[hybrid DFT (HSE06)] Ba₂ZrOSe₃ (Immm): ε_inf = 5.98, refractive index = 2.45, optical anisotropy Δn = 0.229, sub-bandgap reflectance = 0.176, electronic polarisability = 27.8 Å³ per formula unit
[r2SCAN with spin–orbit coupling] LuBiO₄ (P2/c), electron transport (remark: The undoped crystal's own electrons and holes change the coefficient by 10 μV/K or more up to 10¹⁸ per cm³ at 900 K, and the second set's often at heavier doping and lower temperature too. Those values hang on the gap, and on giving electrons and holes the same relaxation time. r2SCAN usually makes a gap too narrow. HSE06 gives these bands a gap of 2.06 eV): thermoelectric power at 900 K and a carrier density of 1e+18 cm⁻³ = -454 μV K⁻¹, thermoelectric power at 900 K and a carrier density of 1e+19 cm⁻³ = -305 μV K⁻¹, thermoelectric power at 900 K and a carrier density of 1e+20 cm⁻³ = -135 μV K⁻¹
[r2SCAN and r2SCAN+rVV10] H₁₄SiC₄N₂F₆ (P1̄): ε_inf = 2.15, ionic contribution to the dielectric constant = 1.86, refractive index = 1.47, optical anisotropy Δn = 0.025, sub-bandgap reflectance = 0.036, electronic polarisability = 14.0 Å³ per formula unit
[r2SCAN and HSE06] Ba₂PrRuO₆ (Fm3̄m) (remark: has imaginary modes): ε_inf = 5.01, refractive index = 2.24, optical anisotropy Δn = 0.000, sub-bandgap reflectance = 0.146, electronic polarisability = 21.4 Å³ per formula unit, maximum polar-mode LO frequency ω_LO = 724 cm⁻¹
[DFT (r2SCAN)] ScAl₇N₈ (Cm): slope of the CB edge energy vs. temperature at T = 300 K in a fixed cell = -0.30 meV/K, zero-point renormalization of the conduction band minimum at fixed lattice parameters = -184 meV, CBM renormalization at 300 K without thermal expansion = -227 meV
[r2SCAN and HSE06] Ag3ZnF8 (Cm): maximum polar-mode LO frequency ω_LO = 569 cm⁻¹
[DFT (r2SCAN)] BaNd₂In₂O₇ (P4₂/mnm): one-dimensional rms displacement of Ba atoms at 0 K = 0.039 Å, one-dimensional rms displacement of Nd atoms at 0 K = 0.032 Å, one-dimensional rms displacement of In atoms at 0 K = 0.031 Å, one-dimensional rms displacement of O atoms at 0 K = 0.061 Å
[r2SCAN with spin–orbit coupling] BaGaTaO₅ (C2/c), electron transport: thermoelectric power at 600 K and a carrier density of 1e+18 cm⁻³ = -592 μV K⁻¹, thermoelectric power at 600 K and a carrier density of 1e+19 cm⁻³ = -395 μV K⁻¹, thermoelectric power at 600 K and a carrier density of 1e+20 cm⁻³ = -216 μV K⁻¹, thermoelectric power at 600 K and a carrier density of 1e+21 cm⁻³ = -100 μV K⁻¹
[DFT (r2SCAN)] Gd₂WO₆ (P2₁2₁2₁): gravimetric heat capacity at constant volume (298 K) = 0.293 kJ/(kg K)
[r2SCAN+rVV10] Cu₂RuO₅ (P4mm) (remark: has imaginary modes): phonon ω_min (imaginary modes negative) = -19 cm⁻¹, phonon cut-off frequency ν_max = 1029 cm⁻¹, frequency of the highest longitudinal optical (LO) mode at the Γ point = 1024 cm⁻¹
[r2SCAN and r2SCAN+rVV10] Ba(AsF₆)₂ (P1) (remark: signs depend on the cell's orientation): Pockels tensor component r22 = -1.87 pm/V, Pockels tensor component r12 = 1.83 pm/V, Pockels tensor component r61 = 1.61 pm/V, Pockels tensor component r52 = 0.47 pm/V, Pockels tensor component r41 = 0.43 pm/V, Pockels tensor component r32 = 0.17 pm/V
[r2SCAN+rVV10] CsTbS₂ (R3̄m), absolute temperature 600 K: lattice thermal conductivity κ_L of an individual 100 nm crystallite along the a axis = 1.7 W/m·K, b-axis lattice thermal conductivity of a single 100 nm grain = 1.7 W/m·K, intragrain lattice thermal conductivity along c for a grain size of 100 nm = 0.98 W/m·K
[r2SCAN with spin–orbit coupling] Ba₃ScTe₅ (P6₃/mcm), p-type transport (remark: The undoped crystal's own electrons and holes change the coefficient by 10 μV/K or more up to 10²⁰ per cm³ at 300 K, up to 10²¹ at 600 K and up to 10²¹ at 900 K, and the second set's often at heavier doping and lower temperature too. Those values, of which some even have their sign reversed, hang on the overlap, and on giving electrons and holes the same relaxation time. r2SCAN can close a real gap. HSE06 gives these bands no gap): maximum PF/τ at 300 K = 0.054 ×10¹⁰ W/(m K² s), maximum PF/τ at 900 K = 0.16 ×10¹⁰ W/(m K² s)
[r2SCAN and r2SCAN+rVV10] double perovskite Cs₂NaLaCl₆ (remark: has imaginary modes): ε_inf = 2.66, refractive index = 1.63, optical anisotropy Δn = 0.000, sub-bandgap reflectance = 0.057, electronic polarisability = 27.5 Å³ per formula unit, maximum polar-mode LO frequency ω_LO = 295 cm⁻¹
[DFT (r2SCAN)] Y₂SiO₄S (Pbcm): NN Si–O separation = 1.63 Å, NN Y–O separation = 2.31 Å, NN Y–S separation = 2.71 Å
[DFT (r2SCAN)] CaAl₂GeO₆ (C2/c) (remark: has imaginary modes; without LO-TO splitting): top zone-centre optical mode = 877 cm⁻¹